Simulation summary

Co₃NiGeSi₃ [R3, rhombohedral] by DFT-PBEsol => DOS within ~0.4 eV of EF 0.353 states/eV per atom
InSe [R3m, rhombohedral], two-dimensional crystal, 1 ML by PET-OMat-S+D3(BJ) (machine-learned potential) => cleavage energy Ecl 0.32 J m-2
In5P2As3 [R3m] by DFT-PBEsol => cell volume per atom 27.0 Å^3/atom
β-tin Si, neutral Va_Si, simulation box of 32 atoms by DFT-PBE => DOS within ~0.4 eV of EF 0.367 states/eV per atom
NbSeTe [P3̄m1, trigonal] by rev-vdW-DF2 => DOS within ~0.2 eV of EF 0.981 states/eV per atom
BiSbTe₃, Se_Te (next to 2 Bi and 1 Sb) in a sheet, 1/12 substitution by optB88-vdW (remark: doubtful) => E_vac − E_CBM 4.68 eV
ordered Mg₀.₅Zn₀.₅O [P3m1, trigonal], Cu_Zn (site 3 of 4), 1/12 substitution by PBE+D3(BJ) => net μ_spin per cell 1 μB, maximum site-projected spin moment 0.602 μB
TaWSSe₃ [P3m1, trigonal], neutral Va_S, simulation box of 24 atoms by PBE+D3(BJ) => mean outward displacement of first-shell atoms from the defect site -0.087 Å, largest displacement magnitude among host-lattice atoms 0.110 Å